compound  space group  system  functional  remark  result
C6H6 adsorbed on Mo(321)  -  -  optB88-vdW//rev-vdW-DF2  the same calculation in rev-vdW-DF2 missed its lab check on binding energies  harmonic Gibbs free energy of adsorption at 10 Pa and 200 °C -1.08 eV; harmonic Gibbs free energy of adsorption at 10 Pa and 300 °C -0.82 eV; harmonic Gibbs free energy of adsorption at 10 Pa and 400 °C -0.57 eV
tungsten silicide (WSi₂)  I4/mmm  freestanding (001) thin film (t = 1.17 nm), 9 atomic layers, both faces Si-terminated and cut 1.29 Å above the next W layer  PBEsol on rescaled r2SCAN geometries  this method missed its lab check on elements' work functions  WF 4.50 eV
RuCp2 adsorbed on bare monoclinic ZrO2(-111)  -  coverage 0.75 per nm², intact  r2SCAN+rVV10  -  shortest bond from adsorbate C to surface Zr 3.06 Å; largest change in Ru-C bond length on adsorption -0.012 Å; largest change in d(C–C) from the free to the adsorbed molecule 0.010 Å
aluminium nitride (AlN)  P6₃mc  (10-10) cleavage through a layer of substitutional Mg on Al sites, wurtzite structure, 1.62 Mg per nm² or 1 per 4 primitive cells of the plane, neutral cell, cut between atomic planes 1.79 Å apart, with Al and N outermost on both sides  r²SCAN  not checked against measurements; may depend on the slab's thickness  segregation energy per Mg atom from the bulk to the relaxed fracture surface (negative for an embrittler) -1.80 eV; relative change in relaxed W_sep vs. the pure crystal -9.6 %; ideal work of separation to form two relaxed surfaces 4.38 J m⁻²
gas-phase dissociative electron attachment e⁻ + InMe2(OiPr) → InMe2 + OiPr⁻  -  -  ωB97M-V//ωB97X-D3(BJ)  not checked against measurements  E_th (thermochemical, 0 K) 1.73 eV
ZnTe  F-43m  Li on Zn's site, with the pure elements as reservoirs  HSE06  not checked against measurements  formation energy with the Fermi level at midgap -0.69 eV; q minimizing the formation energy E_f(q) at E_F = E_g/2 above the VBM -1 e; formation energy in the -1 charge state with the Fermi level at the valence band maximum 0.47 eV
the gas-phase dissociative ionization e⁻ + WHF5 → WF5 + H⁺ + 2 e⁻  -  -  CCSD(T)//ωB97X-D3(BJ)  not checked against measurements  E_th (thermochemical, 0 K) 15.59 eV
carbon (C)  Fd-3m  copper hopping between interstitial positions, path: the lowest for long-range travel, charge 0  HSE06  a rival form or path lies close; the same calculation in r2SCAN missed its lab check  minimum eigenvalue of ΔP_ij = P_ij(saddle) − ⟨P_ij(ground state)⟩, averaged over orientations, P being the elastic dipole tensor (positive for expansion) -21.7 eV; ΔP_2 (ΔP_1 ≤ ΔP_2 ≤ ΔP_3), principal values of the saddle-point elastic dipole minus the orientation-averaged ground-state dipole, positive = expansive -13.2 eV; maximum eigenvalue of the elastic dipole difference P_saddle − ⟨P_gs⟩, with ⟨ ⟩ the average over orientations (positive = expansive) 26.1 eV
gaseous ClF3  -  name: chlorine trifluoride  ωB97X-D3(BJ)  -  vibrational zero-point energy 0.201 eV
α-cristobalite SiO2(101) with 2.4 OSiMe3 and 2.4 OH per nm²  -  Cl atom (bonded to C of the surface; accepting an H bond from O) of reacted Cl2 (split into CH3Cl (with CH3 from the slab, with no bond to the surface) and Cl (on Si)), coverage 0.61 per nm²  HSE06 ΔSCF on r2SCAN+rVV10 geometries  not checked against measurements; one of several forms of this termination; other products may be lower  Cl 2p3/2 CLS vs. Cl-bonded Cl in gas-phase Cl₂ -2.80 eV
Si(100)-(2×1):H (one H on each dimer atom) with 5.1 H per nm² replaced by Br  -  removal of one surface atom as SiBr4(g), 1.18 nm² cell  HSE06//r2SCAN+rVV10  not checked against measurements; an upper bound  ΔE_removal at the most favorable site found, with any ligands drawn from the surface 5.80 eV
oxygen vacancy (V_O) in amorphous indium gallium zinc oxide with In:Ga:Zn = 4:2:3  -  mean over O sites bonded to 2 In + 1 Ga  r²SCAN  a learned potential made the glass; not checked against measurements  site energy relative to the O-site mean in charge state +2 0.04 eV
monoclinic HfO2  P21/c  interstitial B, net spin 0 μB at charge +3 and 1 μB at charge +2, in a metastable form at charge +2  HISS  one charge is never the lowest (negative U); the host also self-traps holes; such values missed their lab check  vertical emission energy for radiative capture of a hole by the defect in charge state +2 4.49 eV
Mo2N  I41/amd  randomly placed Mo vacancies, 6.2 per 100 lattice sites, or 9% of the Mo sites  PBEsol  the perfect host distorts too; even the perfect host changes shape in PBEsol, so it may not keep this structure  minimum N–N nearest-neighbor distance 2.65 Å; minimum N–Mo nearest-neighbor distance 1.95 Å; minimum Mo–Mo nearest-neighbor distance 2.52 Å
amorphous Ga-Zn oxide (Ga:Zn = 1:1)  -  O atom (neighbours Ga at 1.84 Å (which has 4 O), Ga at 1.86 Å (4 O), Ga at 1.94 Å (3 O); 3.18 Å from the defect) at an O vacancy (charge 0; the missing O was bonded to 2 Ga and 1 Zn; nearest metals Zn at 1.6 Å, Ga at 1.6 Å, Ga at 2.7 Å, Zn at 3.7 Å and Ga at 3.7 Å)  r²SCAN  not checked against measurements; a learned potential made the glass; with the core hole its sign may differ  initial-state O 1s binding energy relative to the average for oxygen in the defect-free film -0.21 eV; initial-state O 1s core-level shift (CLS) from the same atom's binding energy in the pristine structure -0.46 eV
h-boron nitride  -  cobalt substitutional on boron  r2SCAN+rVV10  -  Bader charge of the Co atom in charge state +1 1.29 e; Bader charge of the Co atom in charge state -1 1.10 e; Bader charge of the Co atom in charge state -2 0.83 e
Ir(111) with 3.9 F per nm² on its terrace  -  etch step *IrF + *F → IrF2(g) (the Ir is an adatom, and takes F from the terrace), 1.02 nm² cell  RPBE//r2SCAN+rVV10  not checked against measurements  energy change to the adsorbed product in its lowest-energy binding mode found 0.30 eV
amorphous gallium-zinc oxide (2:1 Ga:Zn)  -  Ga atom (with a share of the trapped electrons; neighbours O at 1.91, 1.92 and 1.94 Å; nearest metal Ga at 2.40 Å; 2.02 Å from the defect) at an O vacancy holding one H (charge -1; as H on metal; the missing O was bonded to 2 Ga and 1 Zn; nearest metals Ga at 1.3 Å, Ga at 2.0 Å, Zn at 2.1 Å, Ga at 3.1 Å and Ga at 3.3 Å)  r²SCAN  not checked against measurements; a learned potential made the glass; metals trap two of the electrons, and in HSE06 such forms are almost never as stable as charge +1; without the cell's charged background, about 0.2 eV higher per unit of positive charge; with the core hole its sign may differ  initial-state Ga 1s binding energy relative to the average for gallium in the defect-free film 0.25 eV; initial-state Ga 1s core-level shift (CLS) from the same atom's binding energy in the pristine structure 0.12 eV
second intermediate in the aqueous cleavage of the Sn-O bond of Sn(OH)3-OGa(OH)2(H2O) (a cluster model of an oxide of In, Ga, Zn or Sn, such as IGZO or ITO) by HF with H3O⁺  -  3 further explicit waters, etchant at 1 mol/L, its parts already together, a path on which the metal first binds the new group; at this point: with the bond whole and a new group other than water on the metal  B3LYP-D4/C-PCM  -  length of the Sn–O bond to the leaving group 2.575 Å; new-bond length d(Sn–F) 1.988 Å; ∠(new bond, bond to LG) 172 degrees
MnP-type tungsten monophosphide  Pnma  r2SCAN structure, axes b < a < c  r2SCAN + Boltzmann transport with a constant mean free path  this method missed its lab check; so anisotropic that a polycrystal's value can lie far from the mean  ordinary Hall coefficient R_0 at 295 K in a weak field parallel to a (negative for electron-like carriers) -2.84 ×10⁻¹⁰ m³/C; low-field ordinary Hall constant at 295 K for a field applied along the b direction (positive if hole-like) -6.69 ×10⁻¹⁰ m³/C; ordinary part of the weak-field Hall coefficient at 295 K for H//c (R_H < 0 if electron-like) 2.98 ×10⁻¹⁰ m³/C; ordinary R_H at 295 K (low-field limit, directional average, negative if electron-like) -2.19 ×10⁻¹⁰ m³/C
Pd(111) with one Pd atom 2.3 Å below the surface replaced by Sb  -  -  BEEF-vdW on rescaled rev-vdW-DF2 geometries  the same calculation in rev-vdW-DF2 missed its lab check on pure metals  substitution energy of Sb for Pd (Sb referenced to gas-phase SbH₃ minus 3/2 H₂, Pd to solid Pd) -3.46 eV; impurity segregation energy, E(this site) − E(same site type 4.5 Å deep) -0.08 eV
InGaZnO₄ (amorphous)  -  Ga atom (bonded to 6 O; to 5 O without the defect; 2.66 Å from the defect) at interstitial H (charge -1; as a hydroxyl; nearest metals Ga at 2.2 Å, Ga at 2.5 Å, Ga at 2.7 Å, Zn at 2.8 Å and In at 3.0 Å)  r²SCAN  such values missed their lab check; a learned potential made the glass; metals trap two of the electrons, and in HSE06 such forms are almost never as stable as charge +1; includes a lasting rearrangement of the glass  ⁷¹Ga quadrupolar coupling constant C_Q -19.4 MHz; EFG asymmetry parameter η 0.75
the gas-phase dissociation In(O)H → InH + O  -  -  B2GP-PLYP-D3(BJ)//ωB97X-D3(BJ)  not checked against measurements  energy required to break the bond at T = 0 K 3.43 eV
tantalum(IV) carbide (TaC)  Fm-3m  cobalt diffusing by the vacancy mechanism, on Ta's site, paired with a vacancy of Ta  PBEsol on r2SCAN geometries  the same calculation in r2SCAN missed its lab check  diffusion activation energy at constant vacancy concentration 4.19 eV
germanium-I  -  nitrogen at a substitutional site, net spin 1 μB at charge 0 and 0 μB at charge -1, in a metastable form at charge 0  r²SCAN  such values missed their lab check  effective vibrational quantum ħΩ at charge 0 along the generalized coordinate Q between charge states 0 and -1 15 meV; structural relaxation energy of the q = -1 state from the atomic positions of the q = 0 state 0.18 eV; electron–phonon coupling strength (Huang–Rhys factor) in charge state -1, from the geometry of charge state 0 11; effective vibrational quantum ħΩ at charge -1 along the generalized coordinate Q between charge states 0 and -1 16 meV
gas-phase negative ion formation via e⁻ + MoHF₂ → MoF₂ + H⁻  -  -  ωB97M-V//ωB97X-D3(BJ)  not checked against measurements  E_th (thermochemical, 0 K) 1.94 eV
clean W(110)  -  reaction HfCl4 → HfCl3* + Cl* at a full inhibitor layer of ethanethiol (bound by EtSH → C2H5S* + ½ H2; 6.1 per nm²), 1.48 nm² cell, gas at 10 Pa  transition-state theory on optB88-vdW//r2SCAN+rVV10  not checked against measurements; an unconfirmed saddle; other bonds change too; the inhibitors move aside, over an unknown barrier; with estimated vibrations  log10 of the forward rate per site in s⁻¹ at 250 °C, ignoring the reverse reaction 3.9
tetragonal germanium(IV) oxide  -  fluorine hopping between interstitial positions, path: the lowest for long-range travel along one line, charge +1  PBEsol  a rival form or path lies close; not checked against measurements  pressure derivative of the migration barrier, dE_m/dP -1.7 Å³; dE_m/dε for in-plane biaxial strain, (001) plane (ε > 0 in tension) 20 meV/%; min. dE_m/dε over orientations (uniaxial stress ∥ [100], tensile ε > 0) -6 meV/%; maximum strain derivative of the migration barrier over orientations, uniaxial stress along [100] (tensile strain positive) 16 meV/%
NH₂/NH-terminated β-Si₃N₄(0001) (6.0 NH₂/nm², 6.0 NH/nm²)  -  etch step (*N)2(*NH)Si(CF3) + HF(g) → (*N)2SiF(CF3) + *NH2 (HF breaking the Si-N back bond (to *NH)), 1.50 nm² cell  HSE06-D3(BJ)//r2SCAN+rVV10  not checked against measurements  E_ads = E(surface + reactant) − E(surface) − E(reactant) -0.61 eV; energy of reaction (infinitely separated reactants to product) 1.34 eV
clean GaN(000-1) surface with gallium adatoms in a (2×2) arrangement  -  reaction In(CH3)3(g) → In(CH3)2* + CH3* (dissociative adsorption; In(CH3)2 goes to the N rest atom and CH3 to the Ga adatom) at an adatom and the nearest rest atom (bare Ga and bare N), 1.05 nm² cell  RPBE//r2SCAN+rVV10  not checked against measurements  adsorption energy before reaction, E(adsorbed) − E(separated) -0.73 eV; E_rxn (product vs. separated reactants) -2.23 eV
amorphous In-Zn oxide (In:Zn = 1:3)  -  Zn atom (bonded to 5 O; 3.94 Å from the defect) at an O vacancy holding one H (charge +1; as H on metal; the missing O was bonded to 1 In and 3 Zn; nearest metals Zn at 1.9 Å, In at 2.1 Å, Zn at 2.3 Å, Zn at 2.8 Å and Zn at 3.2 Å)  r²SCAN  such values missed their lab check; a learned potential made the glass  ⁶⁷Zn NMR quadrupolar coupling parameter C_Q 15.5 MHz; EFG asymmetry parameter η 0.87
ClF₃ on hydroxylated h-La₂O₃(0001) (10.0 OH/nm²)  -  coverage 0.83 per nm², intact  r2SCAN+rVV10  one of several forms of this termination; the surface is metastable, as it has a lower form; at best metastable, as a reacted form is lower in r2SCAN+rVV10  surface deformation energy 1.35 eV; deformation energy of the adsorbate 0.98 eV; interaction term of the adsorption energy, with adsorbate and surface in their deformed geometries -4.42 eV; nonlocal correlation contribution to the adsorption energy (dispersion) -0.29 eV; ΔE_ZPE on adsorption 0.01 eV; highest harmonic vibrational frequency of the adsorbate 567 1/cm